Computed values

Al2O3 [R-3m], (10-14) surface
functional: r2SCAN
surface energy: 0.25 J/m²
measured: Al2O3 (phase not stated): mean surface energy = 0.905 J/m² (face)

(0001) CrMoO$_{3}$ surface [No. 161]
functional: r²SCAN+U
surface energy: 1.59 J/m²